Simulation summary

| Compound | Space group | System | Method | Result | expt. |
|---|---|---|---|---|---|
| tetragonal CoO$_{2}$Rb | No. 122 | transition: Néel | r²SCAN+U+rVV10 fit to orders | Curie-Weiss temperature by the fit to orders -1452 K; magnon bandwidth by the fit to orders 147 meV; magnon speed by the fit to orders 46.1 km/s | - |
| K2NiF5 | P4/mmm | transition: Néel | r²SCAN+U fit to orders | Curie-Weiss temperature by the fit to orders -324 K | - |
| CsMn2AsPo | I4mm | transition: Néel | r²SCAN+rVV10 fit to orders | Curie-Weiss temperature by the fit to orders -1918 K; magnon bandwidth by the fit to orders 126 meV; magnon speed by the fit to orders 35.9 km/s | - |
| Rb2LiFeF6 | P4/mmm | transition: Néel | r²SCAN+U fit to orders | Curie-Weiss temperature by the fit to orders -395 K; magnon bandwidth by the fit to orders 39 meV; magnon speed by the fit to orders 16.6 km/s | - |
| perovskite CrLuO$_{3}$ | - | transition: Néel | r²SCAN+U fit to orders | Curie-Weiss temperature by the fit to orders -73 K; magnon bandwidth by the fit to orders 13 meV; magnon speed by the fit to orders 4.7 km/s | - |
| hexagonal F$_{3}$RbV | No. 194 | transition: Néel | r²SCAN+U fit to orders | Curie-Weiss temperature by the fit to orders -388 K; magnon bandwidth by the fit to orders 53 meV; magnon speed by the fit to orders 20.0 km/s | F3RbV (cubic perovskite, Pm-3m): Curie-Weiss temperature = -190 K (magnetic susceptibility) |
| high-pressure cubic F$_{2}$Pd | - | transition: Néel | r²SCAN fit to orders | Curie-Weiss temperature by the fit to orders -495 K; magnon bandwidth by the fit to orders 85 meV | - |
| orthorhombic Mn$_{3}$SSe$_{2}$ | No. 63 | transition: Néel | r²SCAN fit to orders | Curie-Weiss temperature by the fit to orders -1010 K; magnon bandwidth by the fit to orders 83 meV; magnon speed by the fit to orders 38.4 km/s | - |
| triclinic CoF$_{6}$Mn | No. 2 | transition: Curie | r²SCAN+U fit to orders | Curie-Weiss temperature by the fit to orders -427 K; magnon bandwidth by the fit to orders 53 meV | - |
| rhombohedral F$_{6}$MnPt | No. 148 | transition: Néel | r²SCAN+U fit to orders | Curie-Weiss temperature by the fit to orders -24 K; magnon bandwidth by the fit to orders 3 meV; magnon speed by the fit to orders 1.6 km/s | - |
| rhombohedral CrLuSe$_{3}$ | No. 161 | transition: Curie | r²SCAN+rVV10 fit to orders | Curie-Weiss temperature by the fit to orders 123 K; magnon bandwidth by the fit to orders 34 meV; spin-wave stiffness by the fit to orders 99 meV Å² | - |
| rhombohedral FeO$_{3}$Sc | No. 160 | transition: Néel | r²SCAN+U fit to orders | Curie-Weiss temperature by the fit to orders -1258 K | - |
| NaV2Br6 | Fdd2 | transition: Curie | r²SCAN+U fit to orders | Curie-Weiss temperature by the fit to orders 116 K; magnon bandwidth by the fit to orders 52 meV; spin-wave stiffness by the fit to orders 60 meV Å² | - |
| PtAuF6 | C2/c | transition: Néel | r²SCAN fit to orders | Curie-Weiss temperature by the fit to orders -72 K | - |
| KPdRhF6 | Pmmm | transition: Néel | r²SCAN fit to orders | Curie-Weiss temperature by the fit to orders -671 K | - |
| tetragonal FLiO$_{2}$V$_{2}$ | No. 139 | transition: Néel | r²SCAN+rVV10 fit to orders | Curie-Weiss temperature by the fit to orders -2879 K | - |